Simulation summary

non-crystalline InGaZnO4 formed by cooling at 270 kelvin per picosecond, O atom (bonded to 1 In and 2 Ga; 3.41 Å from the defect) at an O vacancy holding one H (charge +1; as H on metal; the missing O was bonded to 1 In, 1 Ga and 2 Zn; nearest metals Ga at 1.9 Å, Zn at 2.0 Å, In at 2.1 Å, Zn at 2.6 Å and Ga at 3.5 Å) by DFT (r2SCAN) (remark: not checked against measurements; a learned potential made the glass; without the cell's charged background, about 0.2 eV higher per unit of positive charge; with the core hole its sign may differ) -> O 1s BE shift (initial state only) vs. mean O BE of the defect-free film -0.31 eV, initial-state O 1s core-level shift (CLS) from the same atom's binding energy in the pristine structure -0.23 eV